Simulation summary

Within PBE, a (112̄0) slab of CSi₃ in #156 (3.4 Å slab) is found to have an average nearest-neighbour interatomic distance of 1.911 Å, a geometric slab thickness excluding atomic radii of 2.721 Å and a shortest interatomic distance of 1.770 Å.
Within PBE, a (112̄0) slab of Hg₅SSe₂Te₂ in #160 (6.8 Å slab) is found to have an average nearest-neighbour interatomic distance of 2.662 Å, a geometric slab thickness excluding atomic radii of 5.147 Å and a shortest interatomic distance of 2.512 Å.
A (010) surface slab of IrNiSi₂ (slab thickness of about 12 Å, indexed in the ordered cell, Ir atoms nearest the surface replaced with Pt) was studied in PBE, where its average nearest-neighbour interatomic distance equals 2.342 Å, its thickness between the outermost atoms equals 10.71 Å and its distance from a substituent to the closest unsubstituted atom of the slab equals 2.357 Å.
Within r2SCAN, a (112̄0) slab of Al₄PAs₂Sb in #156 (8.2 Å slab) is found to have an average nearest-neighbour interatomic distance of 2.416 Å, a geometric slab thickness excluding atomic radii of 7.246 Å and a shortest interatomic distance of 2.292 Å.
Within PBE+D3(BJ), a two-dimensional (2D) nanosheet of 2H-VS₂ (5-layer) is found to have an average nearest-neighbour interatomic distance of 2.347 Å, a thickness between the outermost atoms of 26.40 Å and an average layer spacing d_avg of 5.850 Å.
A (112̄0) slab of delafossite PtCoO₂ (8.4 Å slab) was studied in PBEsol, where its average nearest-neighbour interatomic distance equals 1.889 Å, its geometric slab thickness excluding atomic radii equals 7.002 Å and its shortest interatomic distance equals 1.836 Å.
A two-dimensional (2D) nanosheet of HfSeS in #156 (2-layer) was studied in PBE+D3(BJ), where its average nearest-neighbour interatomic distance equals 2.586 Å, its thickness between the outermost atoms equals 9.028 Å and its average layer spacing d_avg equals 5.911 Å.
The (110) surface of TaW in Pm-3m (9.2 Å film) was studied in PBE, where its average nearest-neighbour interatomic distance equals 2.753 Å, its geometric slab thickness excluding atomic radii equals 6.793 Å and its shortest interatomic distance equals 2.745 Å.
Within PBEsol, a (010) film of GaAl2N3 (about 14 Å thick ({110} on the underlying cubic axes), with In for the outermost Al) is found to have an average nearest-neighbour interatomic distance of 1.922 Å, a thickness between the outermost atoms of 13.05 Å and a distance from a substituent to the closest unsubstituted atom of the slab of 2.063 Å.
Within r2SCAN, the (10-10) surface of wurtzite GaSb in P63mc (11.4 Å film) is found to have an average nearest-neighbour interatomic distance of 2.625 Å, a geometric slab thickness excluding atomic radii of 9.308 Å and a shortest interatomic distance of 2.572 Å.
Within PBE, a (112̄0) slab of ScAlO₃ in #161 (5.1 Å slab) is found to have an average nearest-neighbour interatomic distance of 1.877 Å, a geometric slab thickness excluding atomic radii of 4.263 Å and a shortest interatomic distance of 1.788 Å.
The (100) surface of LaIrSi3 in I4mm (4.3 Å film) was studied in PBEsol, where its average nearest-neighbour interatomic distance equals 2.524 Å, its geometric slab thickness excluding atomic radii equals 2.369 Å and its shortest interatomic distance equals 2.376 Å.
Within PBE+D3(BJ), a two-dimensional (2D) nanosheet of SnSSe in #11 (2-layer) is found to have an average nearest-neighbour interatomic distance of 2.628 Å, a thickness between the outermost atoms of 9.193 Å and an average layer spacing d_avg of 5.962 Å.
A (010) slab of Pb₂SnS₃ in #11 (8.4 Å slab) was studied in PBE, where its average nearest-neighbour interatomic distance equals 2.700 Å, its geometric slab thickness excluding atomic radii equals 6.508 Å and its shortest interatomic distance equals 2.644 Å.
A (112̄0) slab of CuGaTe₂ in #166 (4.0 Å slab) was studied in PBE, where its average nearest-neighbour interatomic distance equals 2.471 Å, its geometric slab thickness excluding atomic radii equals 3.405 Å and its shortest interatomic distance equals 2.409 Å.
Within PBEsol, a (100) slab of polar orthorhombic HfO₂ in #29 (7.8 Å slab) is found to have an average nearest-neighbour interatomic distance of 1.994 Å, a geometric slab thickness excluding atomic radii of 7.296 Å and a shortest interatomic distance of 1.963 Å.
A (110) slab of white tin (Sn) (6.3 Å slab) was studied in PBE, where its average nearest-neighbour interatomic distance equals 3.033 Å, its geometric slab thickness excluding atomic radii equals 4.075 Å and its shortest interatomic distance equals 3.033 Å.
A (110) slab of CuAu-type NaBi (12.0 Å slab) was studied in PBEsol, where its average nearest-neighbour interatomic distance equals 3.323 Å, its geometric slab thickness excluding atomic radii equals 10.21 Å and its shortest interatomic distance equals 3.231 Å.
Within PBEsol, a (001) slab of C49 HfSi₂ in #63 (9.1 Å slab) is found to have an average nearest-neighbour interatomic distance of 2.521 Å, a geometric slab thickness excluding atomic radii of 7.538 Å and a shortest interatomic distance of 2.370 Å.
Within r2SCAN, a (001) slab of rock salt ZrC in #225 (11.7 Å slab) is found to have an average nearest-neighbour interatomic distance of 2.308 Å, a geometric slab thickness excluding atomic radii of 9.376 Å and a shortest interatomic distance of 2.251 Å.
Within PBE, a (112̄0) slab of TiMoN₂ in #187 (7.2 Å slab) is found to have an average nearest-neighbour interatomic distance of 2.071 Å, a geometric slab thickness excluding atomic radii of 5.654 Å and a shortest interatomic distance of 1.979 Å.
Within PBEsol, a (100) slab of MnP-type NiGe (13.3 Å slab) is found to have an average nearest-neighbour interatomic distance of 2.337 Å, a geometric slab thickness excluding atomic radii of 12.54 Å and a shortest interatomic distance of 2.300 Å.
Within PBE, a (101̄0) slab of TiMoC₂ in #166 (4.4 Å slab) is found to have an average nearest-neighbour interatomic distance of 1.994 Å, a geometric slab thickness excluding atomic radii of 3.376 Å and a shortest interatomic distance of 1.907 Å.
A (100) slab of orthorhombic IrSi (13.9 Å slab) was studied in PBE, where its average nearest-neighbour interatomic distance equals 2.399 Å, its geometric slab thickness excluding atomic radii equals 12.82 Å and its shortest interatomic distance equals 2.362 Å.